DFT results

DFT-PBEsol predicts that Ca2LaPt2PdGa3 in Amm2 has a bulk modulus of 73 GPa.